- dissociation of adsorbed SiCl2I into SiClI* and Cl* on Si-terminated TaSi2(10-12): rev-vdW-DF2 length of the breaking Si-Cl bond in the transition state 2.65 Å, modulus of the imaginary harmonic frequency of the transition structure on a rigid slab 32 cm-1, total net Bader charge of the adsorbed species in the TS geometry -0.70 e, ZPE(TS) − ZPE(reactant state) -0.01 eV